First-principles data

## MgCdZn2S4 in I-42m, electrons
HSE06 with spin–orbit coupling results
maximum PF/τ at 300 K: 1.9 ×10¹⁰ W/(m K² s)
maximum PF/τ at 600 K: 5.2 ×10¹⁰ W/(m K² s)
maximum PF/τ at 900 K: 9.3 ×10¹⁰ W/(m K² s)